[r2SCAN] monoclinic CaAc₂B₁₀O₁₉ (C2, monoclinic): Ac 6d electron count per atom (filled states) = 1.0, centroid of the occupied Ac 6d PDOS (E_VBM = 0) = -2.77 eV, Ac 5f electron count per atom (filled states) = 0.4, centroid of the occupied Ac 5f PDOS (E_VBM = 0) = -2.31 eV, B 2p electron count per atom (filled states) = 1.1, centroid of the occupied B 2p PDOS (E_VBM = 0) = -5.21 eV
[r2SCAN+rVV10] triclinic C₁₉H₁₃Cl₂NO₂S (P1̄, triclinic): N 2p electron count per atom (filled states) = 2.9, centroid of the occupied N 2p PDOS (E_VBM = 0) = -5.77 eV, S 3p electron count per atom (filled states) = 3.9, centroid of the occupied S 3p PDOS (E_VBM = 0) = -2.98 eV, Cl 3p electron count per atom (filled states) = 5.0, centroid of the occupied Cl 3p PDOS (E_VBM = 0) = -3.44 eV
[r2SCAN] PrAgOSe (P4/nmm): Ag 4d electron count per atom (filled states) = 9.9, centroid of the occupied Ag 4d PDOS (E_VBM = 0) = -3.72 eV, Pr 5d electron count per atom (filled states) = 1.3, centroid of the occupied Pr 5d PDOS (E_VBM = 0) = -3.30 eV, O 2p electron count per atom (filled states) = 4.8, centroid of the occupied O 2p PDOS (E_VBM = 0) = -2.97 eV
[r2SCAN+U+rVV10] monoclinic FeF₂·2H₂O (C2/m, monoclinic): Fe 3d electron count per atom (filled states) = 6.2, centroid of the occupied Fe 3d PDOS (E_VBM = 0) = -3.25 eV, O 2p electron count per atom (filled states) = 5.1, centroid of the occupied O 2p PDOS (E_VBM = 0) = -5.79 eV, H 1s electron count per atom (filled states) = 0.3, centroid of the occupied H 1s PDOS (E_VBM = 0) = -8.91 eV